First-principles data

| Formula | Symmetry | Theory | Formation energy [eV per atom] |
|---|---|---|---|
| Sr2NiO3I | P4/nmm | DFT-r2SCAN | -2.15 |